We ran LC-ωPBE-D3(BJ)/SMD//B3LYP-D4 with no outer waters on the reaction [Pt(H₂O)₄]²⁺ + C₃H₃N₂⁻ ⇌ [Pt(C₃H₄N₂)(OH)(H₂O)₂]⁺ + H₂O in aqueous solution (ligand, in any protonation state: pyrazole) (remark: the same calculation in ωB97M-V/SMD missed its lab check; the method's mean absolute error on like measurements is 8.8 log units) and found that its log10 of the binding constant at 25 °C is 35.9.
When an unsupported (1̄01) nanosheet comprising 8 cationic layers of m-ZrO₂ (P21/c) (exchange of one O for 2 F on both faces, 1 per face per 35 Å² cell) is calculated with r2SCAN+rVV10 (remark: not checked against measurements), the spacing between cation layers 1 and 2 (counted from the surface, mean of both faces) is 1.857 Å, the spacing between cation layers 2 and 3 (counted from the surface, mean of both faces) is 2.064 Å, the spacing between cation layers 3 and 4 (counted from the surface, mean of both faces) is 1.996 Å and the spacing between cation layers 4 and 5 (counted from the surface, mean of both faces) is 1.988 Å.
When a surface Si atom (bonded to 3 O, and to N of the adsorbate; 1.4 Å below the adsorbate-free surface's top heavy atom) beside reacted Ta(NMe2)5 (split into C8H24N4Ta (on O) and C2H6N (on Si)) on dried amorphous SiO2, with strained, exposed Si and 1.4 free OH per nm² (coverage 0.69 per nm²) is calculated with r2SCAN ΔSCF on r2SCAN+rVV10 geometries (remark: its lab check passed, but had no case like this; one small patch, and a learned potential made the glass; the surface is metastable, as it has a lower form; other products may be lower), the core-level Si 2p3/2 binding energy (from the vacuum level of the adsorbate-free surface, calibrated to one measured line) is 108.28 eV, the core-level Si 2p3/2 binding-energy shift (relative to the substrate's own line) is -0.53 eV, the initial-state part of the Si 2p3/2 shift (relative to the substrate's own line) is -0.36 eV and the final-state (screening) part of the Si 2p3/2 shift (relative to the substrate's own line) is -0.17 eV.
We ran RPBE//r2SCAN+rVV10 on the reaction BCl3(g) + H* → BCl2* + HCl(g) (exchange with a surface group; the two bonds swap partners) at a surface Ge atom next to Ge on H-terminated Si(001)-(2×1) (surface supercell of 2.36 nm²) (remark: not checked against measurements) and found that its adsorption energy before reaction (negative if bound) is 0.20 eV, its reaction energy (from the separated reactants to the separated products) is 0.77 eV, its reaction energy (from the separated reactants to the adsorbed products, before desorption) is 1.09 eV and its desorption energy of the gaseous product is -0.32 eV.
We ran r2SCAN meta-GGA on an O atom (bonded to 2 In and 1 Zn; 2.87 Å from the defect) at an O vacancy (charge 0; the missing O was bonded to 3 In; nearest metals In at 2.0 Å, In at 2.1 Å, In at 2.3 Å, In at 2.9 Å and Zn at 3.2 Å) in amorphous phase of In-Ga-Zn-O with 10:1:1 cation stoichiometry (remark: such values missed their lab check; a learned potential made the glass; it may ionize in a larger cell) and found that its quadrupole coupling C_Q of ¹⁷O is 4.69 MHz and its field-gradient asymmetry η is 0.41.
We ran r2SCAN meta-GGA on a free-standing 0.78 nm thick (001) film of MoSi2 (space group I4/mmm) (6 atomic layers, both faces Si-terminated and cut 1.29 Å above the next Mo layer, with 9.7 N atoms/nm² adsorbed in an ordered layer on the top face) (remark: not checked against measurements) and found that its adsorption energy per N atom (against ½ N2, negative if bound, without zero-point energy) is -0.60 eV.
When a S_O center in HfZrO₄ (space group Cmmm) (occupying the 4j lattice site, whose first shell has 2 hafnium and 1 zirconium atoms at 2.10 Å on average) is calculated with r2SCAN meta-GGA, the distance from the S atom to its nearest neighbour, O (charge +6) is 1.51 Å, the displacement of the S atom from the lattice site (charge +6) is 1.84 Å, the distance from the S atom to its nearest neighbour, O (charge +4) is 1.60 Å and the displacement of the S atom from the lattice site (charge +4) is 1.76 Å.
We ran r2SCAN+rVV10 on an unsupported (010) nanosheet comprising 3 cationic layers of m-HfO₂ (P21/c) (adsorbate-free) (remark: not checked against measurements; it may have no barrier to the lower form; only metastable) and found that its spacing between cation layers 1 and 2 (counted from the surface, mean of both faces) is 2.583 Å.
When Hf₀.₅Zr₀.₅O₂:Ba (Pca2₁, 6.25% cation-site substitution, 3.12% of O sites vacant for charge balance) ((111) film, in-plane biaxial strain -2%, a single quasi-random Hf₁₅Zr₁₅Ba₂O₆₂ configuration) is calculated with r2SCAN+rVV10, the effective coordination number of O is 3.2 and the mean bond length of O is 2.119 Å.
We ran LC-ωPBE-D3(BJ)/SMD//B3LYP-D4 on B-O bond cleavage in B(OH)F-OSi(OH)₃ (a borosilicate glass cluster model) by F⁻ in aqueous solution (1 M etchant, 3 more waters treated explicitly, associative channel) (remark: this method missed its lab check; the change with temperature is unreliable; rough, as its top isn't a saddle) and found that its log10 of the Eyring rate per bond in s⁻¹ (80 °C, 1 mol/L of etchant) is -1.6.
When a rutile TiO₂ supercell (8 formula units) containing 1 oxygen vacancy and 2 Sc substituting for Ti (min-energy config. found, (001) film, 0% biaxial strain, SG Imm2) is calculated with DFT (PBEsol) (remark: not checked against measurements), the computed band gap is 2.32 eV.
When the gas-phase dissociative ionization e⁻ + AsCl2(OtBu) → AsCl(OtBu)⁺ + Cl + 2 e⁻ is calculated with B2GP-PLYP-D3(BJ)//ωB97X-D3(BJ) (remark: not checked against measurements), the thermochemical threshold energy at 0 K is 10.63 eV.
We ran DD-PBE0 on HSE06 geometries on a Cᵢ center in diamond cubic Si (space group Fd3̄m) (charge state -1, total spin 1/2, point group approx. Cs) and found that its net spin on all the C atoms is 0.01 electrons and its net spin on all the Si atoms is 0.99 electrons.
When CH₃CHCH₂* -> CH₂CHCH₂* + H* on δ-Ni₂Si(100) with Ni termination, in the b < a < c setting is calculated with r2SCAN+rVV10//rev-vdW-DF2 (remark: not checked against measurements), the reaction energy (each species adsorbed separately) is 0.21 eV.
We ran ωB97X-D3(BJ) on the gas-phase reaction Si(CH3)2(N(CH3)2)2 + SiH(OSiH3)3 → Si(CH3)2(N(CH3)2)(Si(OSiH3)3) + HN(CH3)2 (second reactant: a molecular model of a hydride; surface modeled: silica) and found that its activation entropy at 298 K and 1 bar (from separated reactants, singlet path) is -200.0 J/(mol K) and its zero-point contribution to the activation enthalpy (from separated reactants, singlet path) is 14.6 kJ/mol.
When the reaction Al(C2H5)(MeCp)* → Al(MeCp)* + C2H5* on Al/Sc-terminated Al3Sc(111) is calculated with rev-vdW-DF2, the Al-C distance in the transition state (breaking bond) is 2.58 Å, the magnitude of the transition state's imaginary frequency (rigid slab) is 141 cm-1, the net Bader charge on the adsorbate in the transition state is -0.80 e and the zero-point correction to the forward barrier is 0.00 eV.